First-principles data

crystal  method  remark  transition-state Mo–F bond length for the bond being broken [Å]  F-Al bond length in the transition state (forming bond) [Å]  abs(ν_imag) at the TS, rigid slab [cm-1]  transition-state net Bader charge of the adsorbate [e]  ZPE difference between transition state and initial state [eV]
surface reaction MoF₅(ads) + AlH₃(ads) → AlH₃F(ads) + MoF₄(ads) on Mo(110)  rev-vdW-DF2  a reactant or product has no intact minimum; further bonds break past the saddle  2.43  2.72  77  -2.01  -0.02